Computed values

Calculations on V(HF₂)F₂ (space group C2/c, No. 15) with DFT-r2SCAN yield a volumetric mass density of 2.84 g/cm^3 and a cohesive energy (E_coh) of 4.44 eV atom⁻¹.
With DFT-r2SCAN, we obtain for LaZnGa (space group P63/mmc) a volumetric mass density of 6.46 g/cm^3, an E_hull (compound itself excluded from the hull) of 23 meV per atom, a cohesive energy (E_coh) of 3.35 eV atom⁻¹ and a D(EF) of 0.37 per eV per atom.
Calculations on Cu₂TeCl₆ (space group R3̄, No. 148) with r²SCAN+rVV10 yield a volumetric mass density of 3.67 g/cm^3, an E_hull (compound itself excluded from the hull) of 61 meV per atom and a cohesive energy (E_coh) of 2.77 eV atom⁻¹.
Calculations on Ti₂Al₅Si (space group P4/mmm, No. 123) with DFT-PBE yield a volumetric mass density of 3.46 g/cm^3, an E_hull (compound itself excluded from the hull) of 16 meV per atom, a cohesive energy (E_coh) of 4.44 eV atom⁻¹ and a D(EF) of 0.31 per eV per atom.
Calculations on CuHCl₂F (space group Pnma, No. 62) with DFT-r2SCAN yield a volumetric mass density of 2.84 g/cm^3, an E_hull (compound itself excluded from the hull) of 60 meV per atom and a cohesive energy (E_coh) of 2.99 eV atom⁻¹.
Calculations on SbOF (space group P4̄2₁m, No. 113) with DFT-PBE yield a volumetric mass density of 5.53 g/cm^3, an E_hull (compound itself excluded from the hull) of 90 meV per atom and a cohesive energy (E_coh) of 4.01 eV atom⁻¹.
Calculations on ordered MnSb₀.₅As₀.₅ (space group P3̄m1, No. 164) with DFT-r2SCAN yield a volumetric mass density of 6.51 g/cm^3, an E_hull (compound itself excluded from the hull) of 38 meV per atom, a cohesive energy (E_coh) of 3.27 eV atom⁻¹ and a D(EF) of 0.43 per eV per atom.
With r²SCAN+rVV10, we obtain for Sc₂ZrAs₂Se₂ (space group P2₁/m, No. 11) a volumetric mass density of 5.11 g/cm^3, an E_hull (compound itself excluded from the hull) of 59 meV per atom, a cohesive energy (E_coh) of 5.30 eV atom⁻¹ and a D(EF) of 0.10 per eV per atom.
Calculations on UGeO₄ (space group I4₁/amd, No. 141) with DFT-r2SCAN yield a volumetric mass density of 7.60 g/cm^3 and a cohesive energy (E_coh) of 6.19 eV atom⁻¹.
Calculations on K2PdBr5 (space group C2/m) with r²SCAN+rVV10 yield a volumetric mass density of 3.85 g/cm^3, an E_hull (compound itself excluded from the hull) of 24 meV per atom and a cohesive energy (E_coh) of 2.89 eV atom⁻¹.
With DFT-r2SCAN, we obtain for Y₃Cu₂Al₇ (space group R3̄m, No. 166) a volumetric mass density of 4.41 g/cm^3, an E_hull (compound itself excluded from the hull) of -8 meV per atom, a cohesive energy (E_coh) of 4.31 eV atom⁻¹ and a D(EF) of 0.40 per eV per atom.
Calculations on LiMn2CuAs2 (space group P4/nmm) with DFT-r2SCAN yield a volumetric mass density of 5.36 g/cm^3 and a cohesive energy (E_coh) of 3.40 eV atom⁻¹.
With r²SCAN+rVV10, we obtain for ordered GeTe₀.₅Se₀.₅ (space group R3m, No. 160) a volumetric mass density of 5.84 g/cm^3, an E_hull (compound itself excluded from the hull) of 53 meV per atom and a cohesive energy (E_coh) of 3.43 eV atom⁻¹.
Calculations on ordered Ca₂Mg₀.₅Cd₀.₅Sb₂ (space group Cm, No. 8) with r²SCAN+rVV10 yield a volumetric mass density of 4.42 g/cm^3, an E_hull (compound itself excluded from the hull) of 1 meV per atom and a cohesive energy (E_coh) of 3.33 eV atom⁻¹.
With r²SCAN+rVV10, we obtain for MgAu₂O₆ (space group P3̄1m, No. 162) a volumetric mass density of 7.96 g/cm^3, an E_hull (compound itself excluded from the hull) of 239 meV per atom and a cohesive energy (E_coh) of 3.51 eV atom⁻¹.
With DFT-r2SCAN, we obtain for SrAl₂O₄ (space group Ama2, No. 40) a volumetric mass density of 3.54 g/cm^3 and a cohesive energy (E_coh) of 6.21 eV atom⁻¹.
Calculations on Zr₂NiAl₄Si₂ (space group I4/mmm, No. 139) with DFT-PBE yield a volumetric mass density of 4.53 g/cm^3, an E_hull (compound itself excluded from the hull) of 66 meV per atom, a cohesive energy (E_coh) of 4.99 eV atom⁻¹ and a D(EF) of 0.35 per eV per atom.
Calculations on RbMg₂Mn₂As₃ (space group P4mm, No. 99) with DFT-r2SCAN yield a volumetric mass density of 3.97 g/cm^3, an E_hull (compound itself excluded from the hull) of -7 meV per atom and a cohesive energy (E_coh) of 3.08 eV atom⁻¹.
Calculations on Ti2NbAl (space group Fm-3m) with DFT-PBE yield a volumetric mass density of 5.31 g/cm^3, an E_hull (compound itself excluded from the hull) of 55 meV per atom, a cohesive energy (E_coh) of 5.47 eV atom⁻¹ and a D(EF) of 0.92 per eV per atom.
With DFT-r2SCAN, we obtain for CsAgBr₃ (space group P6₃/mmc, No. 194) a volumetric mass density of 4.94 g/cm^3, an E_hull (compound itself excluded from the hull) of 25 meV per atom, a cohesive energy (E_coh) of 2.59 eV atom⁻¹ and a D(EF) of 0.51 per eV per atom.
Calculations on TlBiO₂ (space group I4̄, No. 82) with DFT-PBEsol yield a volumetric mass density of 7.83 g/cm^3.
Calculations on Ag3SCl (space group Pm-3m) with DFT-r2SCAN yield a volumetric mass density of 5.78 g/cm^3 and a cohesive energy (E_coh) of 2.82 eV atom⁻¹.
With DFT-r2SCAN, we obtain for LaSbOSe₂ (space group P2₁/c, No. 14) a volumetric mass density of 5.67 g/cm^3, an E_hull (compound itself excluded from the hull) of -32 meV per atom and a cohesive energy (E_coh) of 4.75 eV atom⁻¹.
With DFT-r2SCAN, we obtain for MnRhP (space group P4/nmm, No. 129) a volumetric mass density of 7.47 g/cm^3, a cohesive energy (E_coh) of 4.65 eV atom⁻¹ and a D(EF) of 0.269 per eV per atom.